Task: estimate the r2SCAN meta-GGA result for MnP-type NiGe.
Answer: density of states within about 0.4 eV of the Fermi level 0.310 states/eV per atom